DFT results

Task: estimate the rev-vdW-DF2//r2SCAN+rVV10 result for the etch step H2O2(g) → H2O (near the surface, with no covalent bond to it) + O (on a further Si and a further Si), with the surface's Si-Si parted (the first reaction of H2O2 near the Si-Si dimer bond of (*Si)2(*SiH)SiH; biaxially strained by -2%) on Si(100)-(2×1), with one H on each dimer atom (1.14 nm² cell) (remark: not checked against measurements).
Answer: adsorption energy ΔE_ads of the unreacted species (more negative = more strongly bound) -0.22 eV and E(product) − E(separated reactants) -5.07 eV

Q: What does HSE06-D3(BJ)//r2SCAN+rVV10 with a ωB97M-V cluster correction give for the reaction N-Zr(C5H5)(NH2)2* + NH3 → N-Zr(NH2)3* + CpH (co-reactant's ligand exchange; following N-H* + ZrCp(NMe2)3 → N-Zr(C5H5)(NMe2)2* + HNMe2 and then N-Zr(C5H5)(NMe2)2* + NH3 → N-Zr(C5H5)(NH2)(NMe2)* + HNMe2 and then N-Zr(C5H5)(NH2)(NMe2)* + NH3 → N-Zr(C5H5)(NH2)2* + HNMe2; the grafted Zr is bonded to one NH of the surface) on β-Si3N4(0001) with 6.0 NH2 and 6.0 NH per nm² (1.50 nm² cell) (remark: not checked against measurements)?
A: The binding energy of the reactant to the surface (negative if bound) is -0.74 eV, the overall reaction energy ΔE (isolated reactants → isolated products) is 1.20 eV, the pre-desorption reaction energy E_rxn (vs. separated reactants) is 0.88 eV and the gaseous product desorption energy is 0.33 eV.